Simulation summary

V_O with added S near the a-SiO2/a-InGaZnO4 interface (model 2) (1.7 Å deep in a-SiO2, measured from interface 1) was studied in r2SCAN meta-GGA (remark: one site in one model; includes a wider rearrangement of the stack; not checked against measurements), where its binding energy Eb referenced to an isolated S atom, positive for a bound state, with the defect charge unchanged at +2 equals 3.85 eV, its Eb(S) at EF = EV of a-InGaZnO4 (vs. free S atom, Eb > 0 means bound) equals 3.85 eV and its detachment energy of sulfur as a free atom when the Fermi level lies at midgap of amorphous InGaZnO4 equals 4.21 eV. Within HSE06 hybrid DFT, oxygen-vacancy–sulfur complex near the interface of an amorphous Al2O3 film on amorphous InGaZnO4 (0.7 Å deep in a-InGaZnO4, measured from interface 2) (remark: one site in one model; a lower structure may be missing; a nearby site is lower; a lower state of another sort isn't counted; includes a wider rearrangement of the stack; not checked against measurements) is found to have a binding energy Eb referenced to an isolated S atom, positive for a bound state, with the defect charge unchanged at +2 of 1.79 eV.